First-principles data

Within DFT-r2SCAN, the (11-20) face of α-nickel(II) sulfide (8.5 Å thin film) is found to have a vacuum work function of 5.13 eV.

The (11-20) face of δ1-molybdenum mononitride (4.3 Å thin film) was studied in DFT-r2SCAN, where its vacuum work function equals 4.04 eV. When MoN (phase not stated) is measured, the work function is 5.33 eV (capacitor top electrode material).

Within DFT-PBEsol, the (001) face of monoclinic LiAg₂ (P2/m) (13.8 Å thin film) is found to have a vacuum work function of 4.06 eV.

A 2D sheet of monoclinic TiSn₂SSe₅ (Cm) (N = 2 layers) was studied in DFT-PBE (remark: doubtful), where its vacuum work function equals 5.51 eV.

Within DFT-PBE, the (10-10) face of NiAs-type chromium monotelluride (14.0 Å thin film) is found to have a vacuum work function of 4.48 eV.

Within vdW-DF2, the (11-20) face of hexagonal Ti₂PBr (P-6m2) (5.1 Å thin film) is found to have a vacuum work function of 4.36 eV.

The (100) face of orthorhombic ZrNiSi₂ (Pmn2₁) (5.8 Å thin film) was studied in DFT (LDA), where its vacuum work function equals 4.18 eV.

The (001) face of orthorhombic Co₂NiSi₆ (Immm) (16.8 Å thin film) was studied in DFT (LDA), where its vacuum work function equals 5.15 eV.

A sheet of MoSeTe (Pm) (2 layers) was studied in DFT (LDA) (remark: doubtful), where its vacuum work function equals 4.92 eV.

Within DFT-PBEsol, the (11-20) surface of MoTiC2 (P-6m2) (3.6 Å film) is found to have a vacuum work function of 4.08 eV.

The (100) face of Z phase (NbCrN) (7.6 Å thin film) was studied in RPBE (remark: doubtful), where its vacuum work function equals 3.42 eV.

Within DFT-PBE, a (001) thin film of Ru₂Al₃ (approx. thickness 7 Å, Co instead of the outermost Al) is found to have a vacuum work function of 4.27 eV.